Calculated properties

[transition-state theory on r2SCAN+rVV10] a-Si:H with 10 at.% H (H12Si108 model), one CH4 molecule, bottleneck of one simulation box, all-Si ring of size 9, nearest atom of the unperturbed glass 1.64 Å from the center, minimum guest–host separation r(H···H) = 1.96 Å (remark: not checked against measurements; a learned potential made the glass; bonds of the glass change; a lower path may be missing; uncertain by an order of magnitude or more; a real film may be far more permeable): log10 P at 25 °C for that cell (dilute-gas permeability P in mol/(m·s·Pa)) = -116.9, log10 P at 200 °C for that cell (dilute-gas permeability P in mol/(m·s·Pa)) = -79.4, log10 P at 400 °C for that cell (dilute-gas permeability P in mol/(m·s·Pa)) = -60.3